| Formula | Symmetry | Case | Functional | Result | expt. |
|---|---|---|---|---|---|
| Sc₂InN₃ | P3̄m1, trigonal | - | GGA-PBE | a-axis lattice constant 3.250 Å; c-axis lattice parameter 7.857 Å; ρ_calc 5.703 g/cm3; average nearest-neighbor distance 2.270 Å; smallest interatomic separation 2.251 Å | - |
| rock-salt SrSe | - | - | GGA-PBEsol | a-axis lattice constant 6.204 Å; ρ_calc 4.634 g/cm3; average nearest-neighbor distance 3.102 Å; average distance d_avg from Sr to the 6 nearest atoms 3.102 Å | a = 6.234 Å (rock-salt (B1)), density 4.54 g/cm³ |
| CdZn₅S₃Se₃ | P3m1, trigonal | P at the S position (site 2 of 3), substitution level 1/9 | r²SCAN | a-axis lattice constant 3.942 Å; c-axis lattice parameter 19.64 Å; average distance from the dopant site to its 4 nearest neighbors 2.312 Å; volume change per atom -0.017 % | - |
| romarchite (SnO) | - | Sb at the Sn position, Sb doping level: 12.5% | rev-vdW-DF2 | a-axis lattice constant 3.826 Å; c-axis lattice parameter 4.702 Å; average distance from the dopant site to its 4 nearest neighbors 2.131 Å; volume change per atom -3.968 % | - |
| SnOS | P2₁3, cubic | F at the O position, substitution level 1/16 | GGA-PBE | a-axis lattice constant 5.838 Å; average distance from the dopant site to its 3 nearest neighbors 2.349 Å; volume change per atom 1.617 % | - |
| GeBi2Te4 | R3m | - | r²SCAN+rVV10 | a-axis lattice constant 4.316 Å; c-axis lattice parameter 42.49 Å | - |
| ordered Zr₀.₂₅Ti₀.₇₅N | Cmmm, orthorhombic | P at the N position (next to 5 Ti and 1 Zr), substitution level 1/16 | GGA-PBE | a-axis lattice constant 6.207 Å; length of lattice vector b 8.816 Å; c-axis lattice parameter 3.107 Å; average distance from the dopant site to its 6 nearest neighbors 2.363 Å; volume change per atom 3.584 % | - |
| Hf₄CN₃ | Pm3̄m, cubic | P at the C position, P doping level: 12.5% | GGA-PBE | a-axis lattice constant 4.586 Å; average distance from the dopant site to its 6 nearest neighbors 2.433 Å; volume change per atom 1.562 % | - |
| Li₅Mg | P6̄m2, hexagonal | - | GGA-PBEsol | a-axis lattice constant 3.078 Å; c-axis lattice parameter 15.08 Å; ρ_calc 0.792 g/cm3; average nearest-neighbor distance 3.069 Å; smallest interatomic separation 3.066 Å | - |
| CuPt-ordered GaAlAs2 | R3m | - | GGA-PBE | a-axis lattice constant 4.068 Å; c-axis lattice parameter 19.92 Å | - |
| LuAu₃Al₇ | R3̄c, rhombohedral | Cd at the Au position, substitution level 1/12 | r²SCAN | a-axis lattice constant 8.051 Å; c-axis lattice parameter 20.86 Å; average distance from the dopant site to its 7 nearest neighbors 2.682 Å; volume change per atom 0.808 % | - |
| Pd₅CdAs | P4/mmm, tetragonal | Pb at the As position, substitution level 1/4 | r²SCAN | a-axis lattice constant 4.052 Å; c-axis lattice parameter 7.105 Å; average distance from the dopant site to its 8 nearest neighbors 2.653 Å; volume change per atom 2.779 % | - |
| Mo2S3Se | Pmn21 | Fe substituting for Mo (next to 6 S), 12.5% Fe | PBE+D3(BJ) | a-axis lattice constant 3.181 Å; length of lattice vector b 12.21 Å; c-axis lattice parameter 5.501 Å; average distance from the dopant site to its 6 nearest neighbors 2.333 Å; volume change per atom -0.584 % | - |
| BiSbS₂I₂ | Pmc2₁, orthorhombic | Ge at the Bi position, substitution level 1/4 | PBE+D3(BJ) | a-axis lattice constant 4.049 Å; length of lattice vector b 10.17 Å; c-axis lattice parameter 8.446 Å; average distance from the dopant site to its 3 nearest neighbors 2.416 Å; volume change per atom -1.223 % | - |
| BaSrHf₂O₆ | Cmmm, orthorhombic | N at the O position (site 2 of 3), N doping level: 8.33% | GGA-PBEsol | a-axis lattice constant 8.181 Å; length of lattice vector b 8.339 Å; c-axis lattice parameter 4.145 Å; average distance from the dopant site to its 2 nearest neighbors 2.131 Å; volume change per atom 1.015 % | - |
| ReRu₃ | P6₃/mmc, hexagonal | - | GGA-PBEsol | a-axis lattice constant 5.414 Å; c-axis lattice parameter 4.282 Å; ρ_calc 14.95 g/cm3; average nearest-neighbor distance 2.649 Å; smallest interatomic separation 2.649 Å | - |